Calculated properties

SevenNet-l3i5 (machine-learned potential) predicts that an In_Cd center (next to 2 S and 2 Se) in Cd5ZnS4Se2 (space group Pmm2) (1 in 20) has a substitutional energy of 0.01 eV. r2SCAN+D3(BJ)-ATM predicts that a H_O center (6-fold site) in cesium sodium titanium oxide (CsNaTiO3) (space group Cmcm) (1 in 18) has a substitutional energy of 5.42 eV. HSE06 gives a Ge_Al center in ScPtGaAl intermetallic (space group Cmc21) (1 in 8) (remark: doubtful: it includes the strain energy of another functional's geometry) a substitutional energy of 0.29 eV. r2SCAN predicts that a Cd_Ga center (site 4 of 5) in InGa5P4As2 (space group Cm) (1 in 15) has a substitutional energy of 1.35 eV. r2SCAN+D3(BJ)-ATM gives a Nb_In center in In (space group I4/mmm) (1 in 32) (remark: doubtful) a substitutional energy of 1.02 eV. PBEsol predicts that a P_C center (site 6 of 6) in GeSi3C3Sn (space group P1) (1 in 12) has a substitutional energy of -0.10 eV. r2SCAN gives a La_Sr center in SrYGa4 intermetallic (space group I-4m2) (1 in 5) a substitutional energy of -0.86 eV. r2SCAN gives a S_P center (site 3 of 3) in Ga7AlP3As5 (space group Cm) (1 in 6) (remark: doubtful) a substitutional energy of 0.58 eV. r2SCAN predicts that a Co_Ni center (next to 3 Ge and 3 Si) in Pt4Ni4Ge5Si3 (space group Cm) (1 in 8) has a substitutional energy of 0.09 eV. HSE06 predicts that a H_O center in eta-carbide-type Ti4Cu2O (1 in 4) has a substitutional energy of 5.35 eV. r2SCAN+SOC gives a P_S center in copper zinc tin sulfide (Cu2ZnSnS4) (space group I-4) (1 in 16) (remark: doubtful: it includes the strain energy of another functional's geometry) a substitutional energy of 1.27 eV. HSE06 predicts that an Ag_In center in ZrIn6 intermetallic (space group Fm-3m) (1 in 24) has a substitutional energy of -0.47 eV. HSE06 gives a Cl_O center (3-fold site) in magnesium nickel oxide (MgNi4O8) (space group R-3m) (1 in 16) (remark: not the ground state; doubtful: it includes the strain energy of another functional's geometry) a substitutional energy of 0.73 eV. HSE06 gives Cl substituting for Te (site 1 of 7) in TiMo3STe7 (space group Pm) (1 in 14) (remark: doubtful: it includes the strain energy of another functional's geometry) a substitutional energy of 0.05 eV. HSE06 predicts that an In_Ga center (site 1 of 2) in Zn3Ga2Ge3N8 (space group Cmm2) (1 in 4) (remark: doubtful: it includes the strain energy of another functional's geometry) has a substitutional energy of 1.76 eV. HSE06 gives Ga substituting for Al (12-fold site) in CoAg2Al2 (space group I4mm) (1 in 10) (remark: doubtful) a substitutional energy of 0.23 eV. WC predicts that a Zr_Ca center (12-fold site) in Ca3Pd9B2Sn (space group P-3m1) (1 in 6) (remark: doubtful: it includes the strain energy of another functional's geometry) has a substitutional energy of -0.05 eV. HSE06 gives a Ga_In center in BaCu2In intermetallic (space group R-3m) (1 in 8) a substitutional energy of -0.05 eV. PBEsol predicts that Ge substituting for Al (next to 1 N) in In6Al2N5P3 (space group P1) (1 in 4) (remark: doubtful: it relaxed to a cell whose proportions differ from the given one's by over 8%) has a substitutional energy of 1.68 eV. HSE06 predicts that a Zn_Nb center (7-fold site) in niobium selenide (Nb5Se4) (space group I4/m) (1 in 15) has a substitutional energy of 1.39 eV. PBEsol gives an Au_Ru center (site 1 of 2) in Hf5Ru3 intermetallic (space group P4/mmm) (1 in 12) a substitutional energy of 0.46 eV. r2SCAN+SOC predicts that a Zn_Al center in aluminum carbide (Al2C) (space group P63/mmc) (1 in 36) has a substitutional energy of 1.22 eV. MACE-MPA-0 (machine-learned potential) gives a Br_Cu center in CuBC4N4 (space group P-43m) (1 in 4) a substitutional energy of 2.73 eV. PET-MAD-S 1.6 (machine-learned potential) gives a Pb_Ag center in AgIn intermetallic (space group P6/mmm) (1 in 18) a substitutional energy of 1.09 eV.